Simulation summary

Task: estimate the rev-vdW-DF2 result for the iridium (100) surface with adsorbed Al(CH$_3$) (surface cell area 1.19 nm²) (remark: not checked against measurements).
Answer: mean formation energy per adsorbate (0.8 per nm², against Al(s), CH4(g) and H2(g)) -2.23 eV, mean formation energy per adsorbate (6.7 per nm², against Al(s), CH4(g) and H2(g)) -2.39 eV, mean formation energy per adsorbate (8.4 per nm², against Al(s), CH4(g) and H2(g)) -2.14 eV, mean formation energy per adsorbate (9.2 per nm², against Al(s), CH4(g) and H2(g)) -1.97 eV and mean formation energy per adsorbate (10.1 per nm², against Al(s), CH4(g) and H2(g)) -1.83 eV

Q: What does RPBE//rev-vdW-DF2 give for an adlayer of EtCp on Al-terminated Ni2Al3(10-11) (1.93 nm² cell) (remark: not checked against measurements; a forced packing, past saturation)?
A: The mean formation energy per adsorbate (4.7 per nm², against CH4(g) and H2(g)) is 8.82 eV.